Calculations on loss of one F atom from adsorbed SiCl3F to the surface, forming SiCl3* and F*, on Si-terminated NbSi2(10-12) with r2SCAN+rVV10//rev-vdW-DF2 (remark: not checked against measurements) yield a reaction energy at infinite separation of the adsorbed species of -0.44 eV.
Calculations on W replacing In, plus added H, near the interface of an amorphous Al2O3 layer on amorphous In3GaZn2O8 (2.5 Å from interface 1 on the amorphous In3GaZn2O8 side) with HSE06 hybrid DFT (remark: one site in one model; one charge is only metastable; the glass itself may hold the carrier; includes a wider rearrangement of the stack; this method missed its lab check) yield a (+2/+1) charge transition level above the VBM of amorphous In3GaZn2O8 of 3.03 eV.